Calculated properties

Within r²SCAN, tetragonal CrPt₇ (I4/mmm) (-3% uniaxial strain along [001]) (remark: doubtful) is found to have a net moment of 0.4 μB per atom.

Within HSE06, tetragonal Ag₂CdSnTe₄ (I4̄2m) (+2% uniaxial strain along [001], other dimensions held) is found to have a calculated band gap of 0.5 eV.